Relaxed structures from a DFT study of interstitial Fe near the interface of Si4O5N2 on Si(001)

They can include metastable forms and reference structures, such as a clean host or a free molecule. Learned potentials proposed many of the starting structures, and made any amorphous part.

A periodic cell (FeH6N22O54Si154, charge -4), relaxed in r2SCAN:
237
Lattice="11.5491 0 0 0 11.5491 0 -0.5436 -0.5228 28.8671" pbc="T T T"
Fe 1.313 5.92 0.199
O 10.929 7.247 0.159
O 3.303 11.346 0.322
O 0.402 11.365 0.299
Si 2.069 3.813 0.372
Si 10.318 11.43 0.53
Si 9.331 3.792 0.557
O 5.263 6.039 0.593
Si 4.936 11.275 0.65
Si 4.644 7.533 0.699
Si 5.114 3.283 0.799
Si 9.482 7.428 1.043
Si 1.849 11.435 1.154
Si 2.423 7.463 1.262
Si 9.557 1.783 1.846
O 5.739 8.131 1.756
Si 5.431 5.214 2.042
Si 9.573 9.578 1.976
Si 5.461 1.487 2.136
Si 1.827 2.029 2.091
Si 9.4 5.481 2.235
Si 1.65 5.463 2.272
Si 1.83 9.437 2.343
Si 5.569 9.686 2.286
Si 7.564 1.736 3.264
Si 11.397 1.905 3.386
Si 7.373 5.591 3.399
Si 7.637 9.671 3.407
Si 3.616 5.638 3.496
Si 11.37 9.477 3.523
Si 3.631 1.786 3.578
Si 11.303 5.601 3.607
Si 3.697 9.573 3.716
Si 7.5 7.611 4.708
Si 11.375 -0.064 4.767
Si 7.589 -0.044 4.831
Si 7.485 3.658 4.751
Si 3.709 3.733 4.898
Si 11.336 3.69 4.922
Si 3.711 7.541 4.898
Si 11.314 7.562 4.892
Si 3.642 -0.061 4.997
Si 1.684 -0.1 6.238
Si 5.643 -0.095 6.21
Si 9.49 -0.076 6.196
Si 1.753 3.703 6.229
Si 5.63 3.684 6.227
Si 9.382 3.692 6.208
Si 1.737 7.562 6.204
Si 5.646 7.588 6.204
Si 9.374 7.581 6.188
Si 1.712 9.5 7.543
Si 9.425 9.524 7.537
Si 1.73 1.798 7.602
Si 5.625 1.781 7.603
Si 9.433 1.796 7.606
Si 1.74 5.643 7.576
Si 5.644 5.642 7.551
Si 9.411 5.647 7.551
Si 5.625 9.518 7.558
Si 3.675 1.766 8.928
Si 3.693 5.648 8.916
Si 11.351 5.647 8.932
Si 3.653 9.514 8.881
Si 7.529 9.538 8.937
Si 11.355 9.513 8.914
Si 7.521 1.762 8.974
Si 11.367 1.794 8.96
Si 7.524 5.648 8.959
Si 3.66 -0.152 10.299
Si -0.178 -0.137 10.328
Si -0.172 3.711 10.302
Si 3.681 3.692 10.266
Si 7.514 3.698 10.288
Si -0.175 7.605 10.275
Si 3.66 7.605 10.257
Si 7.527 7.607 10.282
Si 7.514 -0.142 10.365
Si 1.771 3.672 11.639
Si 5.591 3.702 11.633
Si 9.435 3.659 11.622
Si 1.75 7.573 11.643
Si 9.46 7.628 11.625
Si 5.58 7.674 11.606
Si 1.762 -0.154 11.697
Si 5.553 -0.15 11.688
Si 9.457 -0.137 11.705
Si 9.482 5.634 12.841
Si 5.538 5.71 12.851
Si 5.552 1.778 13.026
Si 1.751 5.607 12.96
Si 1.748 1.772 13.071
Si 9.44 1.778 13.074
Si 1.804 9.468 13.071
Si 5.606 9.526 13.122
Si 9.444 9.506 13.09
Si 7.513 5.786 14.052
Si -0.21 5.46 14.256
Si 3.691 5.691 14.315
Si 7.472 1.743 14.396
Si -0.147 9.424 14.403
Si -0.188 1.731 14.458
Si 3.675 1.831 14.454
Si 3.698 9.463 14.535
Si 7.549 9.623 14.533
Si 7.317 3.877 15.301
Si -0.131 7.376 15.542
Si 7.512 7.548 15.603
Si -0.202 -0.231 15.803
Si 3.731 -0.096 15.817
Si -0.257 3.642 15.841
Si 3.613 3.823 15.758
Si 3.717 7.484 15.888
Si 7.628 -0.022 16.048
Si 9.071 3.871 16.742
Si 5.62 4.462 16.805
Si 9.476 7.106 16.77
Si 5.767 6.797 16.946
Si 1.673 6.88 16.923
Si 1.734 0.182 17.017
Si 1.699 4.406 17.046
H 1.707 1.677 17.083
Si 5.586 -0.048 17.293
N 9.28 5.442 17.42
Si 9.671 -0.041 17.457
O 8.312 2.781 17.803
O 1.36 7.86 18.238
O 5.377 10.118 18.235
N 5.652 1.343 18.424
O 6.029 3.957 18.366
N 9.771 7.641 18.431
O 10.243 1.111 18.529
O 1.971 3.728 18.547
O 6.276 6.981 18.52
O 9.47 10.252 18.489
Si 6.898 2.608 18.596
Si 9.7 6.012 18.943
Si 1.837 -0.054 19.344
Si 9.384 8.944 19.426
O 11.127 5.445 19.473
N 3.553 -0.106 19.618
O 3.412 8.67 19.588
Si 4.428 9.941 19.559
Si 1.8 8.378 19.688
Si 4.536 1.318 19.768
Si 7.138 7.057 19.884
Si 10.866 1.326 20.018
N 1.044 1.493 19.953
Si 1.92 3.045 20.012
N 7.798 8.661 20.028
O 7.389 2.317 20.108
N 8.488 5.921 20.132
N 1.182 9.995 20.067
N 3.484 2.526 20.556
O 1.357 7.104 20.691
O 7.557 -0.309 20.816
O 10.117 2.514 20.842
Si 0.447 5.701 20.822
O 10.361 9.041 20.781
O 5.407 9.701 20.831
O 10.611 0.014 20.928
H 6.155 6.827 20.946
O 1.326 4.293 20.978
Si 7.013 9.736 21.079
Si 7.031 1.178 21.221
Si -0.105 10.205 21.189
N 5.354 1.136 21.327
Si 9.019 5.646 21.734
Si 3.869 1.599 22.048
N 10.753 5.867 22.037
H 2.864 0.534 22.065
Si 9.243 2.657 22.222
O 8.637 4.152 22.235
O 7.97 1.66 22.445
O 8.106 6.696 22.565
O 7.326 9.272 22.616
O 0.532 10.37 22.683
Si 7.242 7.817 23.335
O 5.654 7.437 23.377
O 10.205 2.348 23.464
O 3.982 2.01 23.618
Si 10.963 6.171 23.724
H 1.081 4.595 23.85
O 10.81 7.761 24.048
Si 1.031 10.879 24.171
O 2.553 -0.107 24.338
H 7.114 4.356 24.333
N 0.843 5.454 24.332
O 3.247 8.086 24.341
O 9.648 5.546 24.456
O 0.1 0.555 24.65
Si 4.727 7.512 24.707
Si 3.626 1 24.89
Si 10.494 1.657 24.897
N 7.849 7.749 24.933
N 7.121 4.955 25.145
N 0.896 9.469 25.127
Si 8.389 6.082 25.329
Si 10.923 8.742 25.345
O 4.959 0.232 25.394
O 4.623 6.022 25.366
O 9.81 9.899 25.461
O 9.229 0.894 25.563
Si 2.214 8.485 25.553
O 10.925 2.883 25.823
N 5.392 8.616 25.841
Si 1.379 5.512 25.986
N 7.292 10.544 26.042
O 3.077 1.915 26.082
Si 7.071 8.825 26.062
O 2.518 4.409 26.246
Si 5.751 5.128 26.161
O 1.819 7.052 26.195
Si 8.918 11.013 26.266
O 2.972 9.375 26.649
Si 5.942 -0.09 26.675
O 10.909 7.852 26.687
N 5.129 3.655 26.758
N 8.891 6.127 26.946
Si 3.43 3.258 26.968
N 0.046 5.172 27.077
Si 4.458 9.089 27.204
O 6.492 1.298 27.304
Si -0.367 3.471 27.323
O 6.328 6.037 27.385
Si 10.479 6.47 27.426
O 7.49 8.362 27.563
O 9.239 11.033 27.848
O 0.78 2.507 27.903
N 5.102 10.533 27.889
Si 6.067 2.751 27.961
Si 7.653 6.773 27.975
O 9.85 3.36 28.199
O 4.352 7.847 28.2
O 7.419 3.451 28.514
N 3.174 2.977 28.641
H 1.288 6.856 28.588

A periodic cell (FeH6N22O54Si154, charge -2), relaxed in r2SCAN:
237
Lattice="11.5491 0 0 0 11.5491 0 -0.5436 -0.5228 28.8671" pbc="T T T"
O 4.826 5.956 0.189
O 10.88 7.3 0.152
O 0.401 11.32 0.292
O 3.307 11.27 0.331
Si 4.413 7.467 0.473
Si 10.307 11.413 0.511
Si 2.214 3.562 0.64
Si 9.293 3.855 0.577
Si 4.956 11.255 0.623
Si 5.219 3.61 0.802
Si 9.449 7.433 1.02
Si 2.177 7.601 1.005
Si 1.847 11.334 1.131
O 5.519 7.877 1.662
Si 9.569 1.788 1.808
Fe 5.526 5.639 1.94
Si 1.798 5.517 2.017
Si 9.544 9.565 1.971
Si 5.51 1.583 2.058
Si 1.845 1.825 2.213
Si 5.541 9.48 2.222
Si 9.351 5.506 2.259
Si 1.8 9.414 2.399
Si 5.603 3.925 3.167
Si 7.596 1.707 3.261
Si 11.362 1.854 3.405
Si 3.744 5.579 3.399
Si 7.346 5.631 3.418
Si 11.406 5.551 3.42
Si 7.594 9.562 3.383
Si 11.326 9.442 3.533
Si 3.714 1.714 3.604
Si 3.714 9.48 3.707
Si 7.544 3.633 4.768
Si 11.362 7.478 4.827
Si 7.532 7.57 4.766
Si 7.577 11.433 4.787
Si 11.363 11.441 4.786
Si 3.697 3.69 4.894
Si 11.387 3.697 4.864
Si 3.707 7.452 4.877
Si 3.674 11.399 4.992
Si 5.652 3.648 6.224
Si 9.46 3.691 6.21
Si 1.746 7.513 6.191
Si 5.645 7.531 6.202
Si 9.436 7.519 6.178
Si 1.698 11.408 6.219
Si 5.665 11.402 6.21
Si 9.471 11.415 6.181
Si 1.738 3.675 6.251
Si 1.727 9.463 7.527
Si 9.465 9.471 7.525
Si 5.624 1.743 7.593
Si 1.727 1.755 7.59
Si 9.469 1.764 7.573
Si 1.742 5.615 7.59
Si 5.65 5.597 7.565
Si 9.448 5.617 7.57
Si 5.62 9.466 7.55
Si 3.676 1.732 8.915
Si 7.543 1.739 8.937
Si 3.699 5.619 8.921
Si 3.656 9.483 8.878
Si 7.545 9.477 8.909
Si 11.379 9.475 8.915
Si 11.379 1.738 8.958
Si 7.543 5.613 8.956
Si 11.367 5.626 8.954
Si -0.16 -0.181 10.334
Si 3.658 -0.18 10.291
Si 7.529 -0.175 10.323
Si -0.164 3.669 10.291
Si 3.685 3.658 10.259
Si 7.527 3.661 10.276
Si -0.163 7.582 10.291
Si 3.662 7.582 10.262
Si 7.537 7.571 10.283
Si 1.776 3.639 11.638
Si 9.445 3.627 11.615
Si 5.6 3.672 11.625
Si 9.467 7.601 11.633
Si 5.587 7.651 11.61
Si 1.772 -0.186 11.702
Si 5.567 -0.169 11.662
Si 9.461 -0.174 11.686
Si 1.757 7.552 11.663
Si 9.485 5.603 12.838
Si 5.541 5.683 12.846
Si 5.562 1.748 13.018
Si 1.758 5.575 12.96
Si 1.751 1.744 13.068
Si 9.446 1.746 13.058
Si 1.81 9.45 13.087
Si 5.616 9.516 13.112
Si 9.447 9.483 13.086
Si 7.519 5.762 14.044
Si -0.211 5.432 14.252
Si 3.696 5.665 14.311
Si -0.184 1.704 14.449
Si 7.48 1.718 14.386
Si 3.678 1.806 14.447
Si -0.149 9.411 14.408
Si 3.715 9.451 14.537
Si 7.553 9.616 14.528
Si 7.324 3.852 15.295
Si -0.129 7.356 15.533
Si 7.522 7.537 15.592
Si -0.19 -0.243 15.815
Si 3.736 -0.107 15.826
Si -0.265 3.612 15.84
Si 3.611 3.802 15.755
Si 3.73 7.467 15.879
Si 7.62 -0.024 16.062
Si 9.065 3.855 16.752
Si 5.62 4.44 16.806
Si 9.48 7.082 16.771
Si 5.774 6.786 16.945
Si 1.68 6.873 16.929
Si 1.743 0.173 17.029
H 1.724 1.671 17.065
Si 1.698 4.375 17.062
Si 5.58 -0.046 17.315
N 9.276 5.426 17.42
Si 9.676 -0.038 17.474
O 8.302 2.765 17.8
O 1.364 7.845 18.235
O 5.36 10.111 18.231
N 5.649 1.339 18.444
O 6.032 3.951 18.363
N 9.765 7.634 18.42
O 10.235 1.125 18.535
O 6.273 6.977 18.51
O 9.475 10.243 18.477
Si 6.897 2.601 18.615
O 1.971 3.714 18.558
Si 9.689 6.006 18.948
Si 1.835 -0.054 19.362
Si 9.38 8.937 19.423
O 11.119 5.439 19.467
N 3.55 -0.104 19.63
O 3.404 8.669 19.583
Si 4.419 9.94 19.564
Si 1.793 8.375 19.692
Si 4.534 1.319 19.797
Si 7.126 7.064 19.884
Si 10.855 1.328 20.036
N 1.034 1.488 19.963
Si 1.913 3.04 20.032
N 7.789 8.668 20.015
O 7.396 2.325 20.124
N 8.473 5.926 20.128
N 1.172 9.991 20.062
N 3.476 2.526 20.573
O 1.343 7.101 20.687
O 7.548 -0.297 20.807
Si 0.43 5.701 20.822
O 10.359 9.028 20.773
O 5.403 9.705 20.828
O 10.58 -0.002 20.904
O 10.138 2.507 20.903
H 6.135 6.838 20.937
O 1.315 4.296 20.982
Si 7.009 9.747 21.071
Si 7.038 1.188 21.242
Si -0.12 10.204 21.182
N 5.359 1.16 21.355
Si 8.998 5.653 21.734
N 10.733 5.873 22.031
H 2.894 0.525 22.091
Si 3.868 1.618 22.076
O 8.607 4.162 22.228
Si 9.242 2.68 22.269
O 7.99 1.653 22.465
O 8.086 6.707 22.56
O 7.321 9.285 22.606
O 0.519 10.418 22.668
O 5.629 7.453 23.349
Si 7.219 7.832 23.323
O 3.93 2.071 23.64
O 10.16 2.464 23.571
H 1.251 4.774 23.738
Si 10.941 6.185 23.718
O 10.763 7.774 24.043
Si 0.983 10.925 24.165
H 7.07 4.395 24.326
N 0.85 5.507 24.308
O 3.205 8.106 24.301
O 2.491 -0.033 24.363
O 9.631 5.557 24.46
O 0.036 0.588 24.649
Si 4.689 7.539 24.668
Si 3.564 1.071 24.917
N 7.817 7.772 24.924
Si 10.46 1.699 24.962
N 7.089 4.986 25.145
N 0.844 9.502 25.097
O 4.582 6.054 25.347
Si 8.366 6.108 25.322
Si 10.873 8.775 25.325
O 4.903 0.304 25.408
O 9.764 9.941 25.416
Si 2.175 8.535 25.506
O 9.181 0.942 25.606
N 5.354 8.653 25.794
O 10.945 2.825 25.997
Si 1.346 5.586 25.967
Si 7.032 8.855 26.041
N 7.252 10.579 26.029
O 3.005 1.986 26.12
Si 5.711 5.17 26.148
O 1.81 7.12 26.211
Si 8.882 11.033 26.252
O 2.476 4.5 26.357
O 2.936 9.481 26.557
Si 5.909 -0.048 26.658
N 5.097 3.679 26.733
O 10.856 7.923 26.692
N 8.851 6.17 26.941
Si 3.4 3.322 27.005
N 0.003 5.284 27.004
Si 4.405 9.165 27.123
O 6.443 1.322 27.327
Si -0.385 3.644 27.373
O 6.277 6.068 27.386
Si 10.441 6.525 27.423
O 7.431 8.397 27.552
O 9.232 11.01 27.834
Si 6.089 2.812 27.914
N 5.073 10.564 27.856
Si 7.607 6.809 27.956
O 0.764 2.837 28.154
O 4.254 7.97 28.161
O 7.509 3.44 28.364
O 9.954 3.653 28.407
H 1.074 7.363 28.541
N 3.206 2.991 28.707

A periodic cell (FeH6N22O54Si154, charge -2), relaxed in r2SCAN:
237
Lattice="11.5491 0 0 0 11.5491 0 -0.5436 -0.5228 28.8671" pbc="T T T"
O 10.924 7.332 0.162
O 0.414 11.311 0.298
O 3.324 11.265 0.33
Si 4.496 7.479 0.38
Si 10.323 11.416 0.515
Si 9.318 3.867 0.566
Si 4.975 11.229 0.621
Si 2.159 3.502 0.652
Si 5.221 3.382 0.851
Si 9.493 7.464 1.026
Fe 3.736 5.223 1.139
Si 2.291 7.502 1.064
Si 1.866 11.288 1.131
O 5.698 7.907 1.444
Si 9.574 1.794 1.804
Si 1.673 5.413 2.002
Si 9.576 9.576 1.991
Si 5.488 1.483 2.083
Si 5.599 9.439 2.104
Si 1.852 1.775 2.22
Si 9.412 5.522 2.247
Si 5.583 5.074 2.376
Si 1.82 9.355 2.376
Si 7.579 1.707 3.241
Si 11.37 1.832 3.401
Si 7.601 9.564 3.36
Si 3.645 5.46 3.54
Si 11.411 5.541 3.491
Si 7.491 5.604 3.533
Si 11.36 9.425 3.539
Si 3.719 1.681 3.606
Si 3.766 9.433 3.63
Si 7.517 3.602 4.759
Si 7.548 7.6 4.777
Si 7.573 11.431 4.768
Si 11.379 11.421 4.785
Si 3.678 3.615 4.935
Si 11.382 3.655 4.883
Si 3.697 7.44 4.852
Si 11.36 7.482 4.864
Si 3.696 11.343 4.958
Si 5.639 3.634 6.214
Si 9.422 3.643 6.19
Si 1.758 7.502 6.2
Si 5.636 7.519 6.184
Si 9.435 7.527 6.207
Si 1.722 11.374 6.207
Si 5.668 11.383 6.2
Si 9.47 11.395 6.168
Si 1.741 3.623 6.268
Si 1.725 9.442 7.536
Si 5.623 9.448 7.548
Si 9.456 9.47 7.544
Si 1.734 1.708 7.606
Si 5.631 1.725 7.582
Si 9.46 1.734 7.574
Si 1.748 5.586 7.58
Si 5.648 5.588 7.551
Si 9.429 5.589 7.554
Si 3.688 1.718 8.918
Si 7.537 1.718 8.942
Si 3.701 5.605 8.918
Si 7.535 5.601 8.949
Si 11.364 5.599 8.93
Si 3.659 9.473 8.877
Si 7.538 9.471 8.921
Si 11.376 9.474 8.917
Si 11.374 1.713 8.956
Si 7.517 -0.186 10.336
Si 3.687 3.647 10.258
Si 7.521 3.649 10.271
Si -0.165 3.651 10.283
Si -0.17 7.562 10.272
Si 3.664 7.57 10.258
Si 7.533 7.558 10.281
Si -0.171 11.357 10.344
Si 3.663 11.357 10.295
Si 1.773 3.634 11.635
Si 9.441 3.618 11.609
Si 5.598 3.663 11.628
Si 5.585 7.642 11.612
Si 9.466 7.591 11.627
Si 1.769 -0.189 11.703
Si 5.562 -0.175 11.677
Si 9.451 -0.176 11.696
Si 1.75 7.543 11.655
Si 9.481 5.594 12.834
Si 5.538 5.676 12.847
Si 5.556 1.745 13.025
Si 1.754 5.569 12.959
Si 1.748 1.741 13.069
Si 9.437 1.744 13.06
Si 1.804 9.443 13.083
Si 5.611 9.508 13.118
Si 9.44 9.475 13.083
Si 7.516 5.761 14.043
Si -0.216 5.43 14.25
Si 3.692 5.662 14.311
Si -0.19 1.703 14.446
Si 7.474 1.72 14.39
Si 3.672 1.808 14.449
Si -0.156 9.409 14.401
Si 3.707 9.448 14.536
Si 7.549 9.615 14.526
Si 7.319 3.853 15.297
Si -0.135 7.356 15.532
Si 7.519 7.536 15.593
Si -0.194 -0.245 15.812
Si 3.729 -0.108 15.825
Si -0.273 3.61 15.84
Si 3.602 3.802 15.758
Si 3.724 7.466 15.879
Si 7.611 -0.022 16.063
Si 9.058 3.861 16.756
Si 5.612 4.446 16.805
Si 9.477 7.085 16.778
Si 1.673 6.877 16.931
Si 1.737 0.177 17.028
H 1.716 1.675 17.049
Si 5.77 6.792 16.95
Si 1.688 4.378 17.065
Si 5.572 -0.042 17.319
N 9.274 5.43 17.425
Si 9.672 -0.036 17.473
O 8.294 2.767 17.798
O 1.361 7.851 18.233
O 5.352 10.116 18.233
N 5.64 1.345 18.443
O 6.026 3.958 18.36
N 9.759 7.639 18.424
O 10.233 1.131 18.525
O 6.269 6.981 18.514
O 9.468 10.245 18.474
Si 6.888 2.605 18.614
O 1.963 3.721 18.558
Si 9.683 6.012 18.956
Si 1.829 -0.045 19.361
Si 9.374 8.944 19.428
O 11.113 5.446 19.471
N 3.544 -0.097 19.632
O 3.397 8.676 19.584
Si 4.412 9.947 19.569
Si 1.786 8.383 19.691
Si 4.525 1.327 19.802
Si 7.12 7.072 19.891
Si 10.848 1.338 20.03
N 1.028 1.497 19.959
Si 1.906 3.049 20.034
N 7.784 8.676 20.019
O 7.387 2.334 20.122
N 8.466 5.934 20.133
N 1.164 10 20.052
N 3.47 2.539 20.571
O 1.336 7.111 20.685
O 7.538 -0.288 20.805
Si 0.424 5.71 20.829
O 10.356 9.039 20.774
O 5.397 9.712 20.831
O 10.569 0.007 20.894
O 10.125 2.518 20.887
H 6.127 6.848 20.942
O 1.308 4.304 20.982
Si 7.004 9.756 21.077
Si 7.031 1.197 21.244
Si -0.122 10.219 21.179
N 5.351 1.173 21.357
Si 8.993 5.666 21.742
N 10.727 5.887 22.035
H 2.888 0.55 22.095
Si 3.864 1.641 22.082
O 8.602 4.173 22.227
Si 9.236 2.691 22.261
O 7.986 1.663 22.461
O 8.088 6.726 22.564
O 7.32 9.3 22.61
O 0.536 10.451 22.651
Si 7.227 7.849 23.337
O 5.642 7.459 23.365
O 10.166 2.469 23.55
O 3.928 2.105 23.64
Si 10.935 6.214 23.722
H 1.219 4.787 23.76
O 10.745 7.802 24.038
Si 1.001 10.951 24.154
N 0.853 5.559 24.302
O 3.225 8.117 24.29
O 2.505 0.004 24.361
H 7.056 4.418 24.404
O 9.628 5.579 24.465
O 0.048 0.608 24.635
Si 4.705 7.563 24.686
Si 3.585 1.099 24.923
Si 10.48 1.723 24.95
N 7.829 7.802 24.936
N 0.852 9.517 25.064
N 7.094 5.027 25.207
Si 8.378 6.139 25.345
Si 10.885 8.798 25.32
O 4.941 0.339 25.38
O 4.603 6.097 25.397
O 9.783 9.969 25.423
Si 2.191 8.566 25.485
O 9.213 0.973 25.622
N 5.368 8.698 25.795
O 10.981 2.872 25.948
Si 1.365 5.622 25.962
Si 7.045 8.891 26.049
N 7.276 10.613 26.024
O 3.058 1.995 26.154
Si 5.718 5.219 26.22
O 1.833 7.157 26.208
O 2.462 4.48 26.27
Si 8.903 11.061 26.258
O 2.948 9.584 26.47
Si 5.945 0.007 26.64
N 5.121 3.702 26.747
O 10.89 7.948 26.689
Si 3.419 3.378 26.99
N 0.028 5.303 27.008
N 8.878 6.218 26.959
Si 4.396 9.265 27.088
O 6.519 1.373 27.283
Si -0.368 3.656 27.348
Si 10.476 6.554 27.431
O 6.301 6.11 27.463
O 7.449 8.442 27.563
N 5.081 10.649 27.837
O 9.246 11.025 27.842
Si 6.088 2.821 27.928
Si 7.643 6.861 27.982
O 0.748 2.805 28.131
O 4.155 8.14 28.164
O 9.922 3.641 28.329
O 7.47 3.492 28.446
O 3.953 5.564 28.475
H 1.185 7.154 28.581
N 3.183 3.021 28.707

A periodic cell (FeH6N22O54Si154, charge -1, net moment 1 μB), relaxed in r2SCAN:
237
Lattice="11.5491 0 0 0 11.5491 0 -0.5436 -0.5228 28.8671" pbc="T T T"
O 4.796 5.961 0.184
O 10.885 7.298 0.153
O 0.404 11.318 0.304
O 3.315 11.273 0.343
Si 4.408 7.476 0.465
Si 10.309 11.405 0.507
Si 2.227 3.563 0.633
Si 9.312 3.851 0.573
Si 4.965 11.256 0.618
Si 5.249 3.611 0.798
Si 9.452 7.424 1.015
Si 2.175 7.61 1.003
Si 1.853 11.335 1.135
O 5.519 7.879 1.653
Si 9.572 1.779 1.81
Fe 5.538 5.635 1.923
Si 1.803 5.522 2.013
Si 9.544 9.556 1.97
Si 5.507 1.591 2.058
Si 1.848 1.828 2.214
Si 5.538 9.477 2.215
Si 9.372 5.498 2.26
Si 1.8 9.415 2.404
Si 5.58 3.966 3.196
Si 7.599 1.703 3.263
Si 11.365 1.854 3.408
Si 11.421 5.541 3.419
Si 3.713 5.583 3.429
Si 7.369 5.63 3.401
Si 7.591 9.561 3.381
Si 11.323 9.442 3.533
Si 3.711 1.727 3.612
Si 3.716 9.476 3.708
Si 7.53 3.639 4.762
Si 11.361 7.474 4.818
Si 7.526 7.564 4.753
Si 7.566 11.432 4.78
Si 11.358 11.441 4.782
Si 3.656 3.701 4.918
Si 11.382 3.694 4.867
Si 3.695 7.455 4.89
Si 3.667 11.403 4.986
Si 5.634 3.655 6.22
Si 9.449 3.684 6.202
Si 1.735 7.514 6.197
Si 5.642 7.529 6.197
Si 9.431 7.516 6.168
Si 1.692 11.412 6.218
Si 5.656 11.407 6.208
Si 9.461 11.42 6.175
Si 1.717 3.668 6.271
Si 1.712 9.465 7.53
Si 5.616 9.465 7.548
Si 9.456 9.47 7.519
Si 1.719 1.746 7.608
Si 5.616 1.748 7.592
Si 9.457 1.762 7.575
Si 1.731 5.617 7.598
Si 5.644 5.601 7.568
Si 9.436 5.615 7.568
Si 3.672 1.732 8.92
Si 7.532 1.742 8.939
Si 3.692 5.621 8.924
Si 3.649 9.485 8.871
Si 7.538 9.478 8.907
Si 11.366 9.481 8.913
Si 11.365 1.736 8.963
Si 7.535 5.614 8.956
Si 11.357 5.625 8.955
Si -0.173 -0.182 10.336
Si 3.654 -0.182 10.289
Si 7.522 -0.173 10.321
Si -0.174 3.668 10.291
Si 3.68 3.66 10.259
Si 7.52 3.664 10.276
Si -0.172 7.585 10.287
Si 3.656 7.587 10.257
Si 7.531 7.572 10.281
Si 1.769 3.643 11.638
Si 9.437 3.627 11.616
Si 5.594 3.673 11.629
Si 9.46 7.603 11.635
Si 5.581 7.653 11.61
Si 1.765 -0.184 11.701
Si 5.562 -0.17 11.664
Si 9.45 -0.169 11.692
Si 1.748 7.556 11.665
Si 9.479 5.603 12.839
Si 5.534 5.686 12.847
Si 5.559 1.749 13.02
Si 1.753 5.576 12.963
Si 1.745 1.746 13.067
Si 9.439 1.75 13.061
Si 1.803 9.453 13.094
Si 5.612 9.516 13.115
Si 9.442 9.485 13.086
Si 7.514 5.766 14.041
Si -0.218 5.432 14.25
Si 3.691 5.666 14.311
Si -0.188 1.702 14.446
Si 7.476 1.719 14.386
Si 3.672 1.806 14.443
Si -0.157 9.414 14.407
Si 3.712 9.453 14.537
Si 7.55 9.619 14.523
Si 7.323 3.854 15.291
Si -0.131 7.356 15.532
Si 7.524 7.541 15.592
Si -0.189 -0.242 15.816
Si 3.732 -0.106 15.826
Si -0.27 3.609 15.839
Si 3.607 3.802 15.753
Si 3.729 7.467 15.878
Si 7.615 -0.019 16.064
Si 9.061 3.857 16.753
Si 5.617 4.442 16.804
Si 9.481 7.08 16.778
Si 1.678 6.877 16.934
Si 1.742 0.171 17.032
H 1.727 1.67 17.048
Si 5.775 6.793 16.951
Si 1.696 4.369 17.068
Si 5.576 -0.045 17.319
N 9.279 5.426 17.419
Si 9.675 -0.039 17.48
O 8.297 2.76 17.787
O 1.363 7.845 18.235
O 5.357 10.108 18.222
N 5.645 1.342 18.438
O 6.034 3.953 18.355
N 9.766 7.633 18.42
O 10.235 1.125 18.531
O 6.277 6.971 18.511
O 9.47 10.236 18.47
Si 6.895 2.599 18.613
O 1.972 3.709 18.556
Si 9.692 6.005 18.952
Si 1.835 -0.055 19.368
Si 9.379 8.935 19.427
O 11.124 5.439 19.463
N 3.552 -0.105 19.624
O 3.404 8.667 19.574
Si 4.419 9.938 19.563
Si 1.794 8.374 19.694
Si 4.533 1.319 19.8
Si 7.128 7.06 19.89
Si 10.855 1.328 20.037
N 1.034 1.487 19.96
Si 1.914 3.037 20.035
N 7.789 8.665 20.015
O 7.398 2.322 20.117
N 8.476 5.922 20.129
N 1.173 9.99 20.062
N 3.477 2.525 20.573
O 1.346 7.1 20.684
O 7.549 -0.299 20.802
Si 0.433 5.699 20.823
O 10.361 9.026 20.771
O 5.404 9.703 20.823
O 10.578 -0.006 20.896
O 10.139 2.506 20.9
H 6.133 6.832 20.938
O 1.317 4.294 20.979
Si 7.01 9.746 21.073
Si 7.042 1.186 21.241
Si -0.119 10.204 21.184
N 5.362 1.16 21.351
Si 9.003 5.651 21.739
N 10.739 5.87 22.032
H 2.899 0.525 22.091
Si 3.873 1.618 22.08
O 8.609 4.16 22.228
Si 9.245 2.679 22.271
O 7.994 1.651 22.461
O 8.091 6.71 22.556
O 7.321 9.285 22.606
O 0.522 10.422 22.666
Si 7.224 7.831 23.325
O 5.635 7.448 23.351
O 3.936 2.072 23.641
O 10.165 2.463 23.57
H 1.263 4.773 23.741
Si 10.949 6.182 23.72
O 10.77 7.771 24.045
Si 0.988 10.927 24.166
H 7.069 4.398 24.327
N 0.859 5.505 24.311
O 3.212 8.104 24.301
O 2.497 -0.031 24.363
O 9.636 5.553 24.457
O 0.041 0.588 24.65
Si 4.694 7.536 24.669
Si 3.569 1.07 24.919
N 7.824 7.77 24.925
Si 10.465 1.698 24.962
N 7.095 4.984 25.149
N 0.85 9.501 25.094
Si 8.373 6.104 25.32
Si 10.88 8.773 25.325
O 4.911 0.303 25.407
O 4.588 6.054 25.352
O 9.771 9.94 25.416
Si 2.182 8.537 25.504
O 9.188 0.942 25.609
N 5.361 8.653 25.794
O 10.951 2.826 25.997
Si 1.359 5.588 25.969
Si 7.039 8.852 26.041
N 7.26 10.576 26.028
O 3.015 1.985 26.126
Si 5.717 5.169 26.151
O 1.819 7.122 26.215
Si 8.888 11.032 26.25
O 2.485 4.499 26.367
O 2.941 9.489 26.551
Si 5.92 -0.049 26.652
N 5.108 3.677 26.737
O 10.861 7.924 26.694
N 8.859 6.167 26.942
Si 3.41 3.32 27.01
N 0.014 5.285 27.006
Si 4.409 9.171 27.117
O 6.462 1.319 27.321
Si -0.369 3.644 27.369
O 6.282 6.062 27.396
Si 10.448 6.524 27.422
O 7.437 8.395 27.554
O 9.237 11.008 27.835
Si 6.108 2.806 27.906
N 5.08 10.568 27.855
Si 7.613 6.806 27.953
O 0.783 2.837 28.148
O 4.252 7.98 28.159
O 7.527 3.432 28.367
O 9.98 3.647 28.418
H 1.067 7.376 28.542
N 3.224 2.983 28.717
